Computed values

Task: estimate the r²SCAN result for La2Ti2O7 (No. 12).
Answer: unit cell dimension a 7.475 Å, length of lattice vector b 9.589 Å, cell length c 5.164 Å, D_calc 4.441 g/cm^3, average nearest-neighbor distance 1.926 Å and angle β between the conventional lattice vectors a and c 101.2 deg
Experimentally, La2Ti2O7 (P21) has a density of 5.6 g/cm³.

Task: estimate the r²SCAN result for YAgO2 (No. 194) (external pressure of 16 GPa).
Answer: unit cell dimension a 3.341 Å, cell length c 12.19 Å, D_calc 6.446 g/cm^3, average nearest-neighbor distance 2.045 Å, shortest Y–neighbor distance in the first coordination shell 2.198 Å and longest Y bond length in the first coordination shell 2.198 Å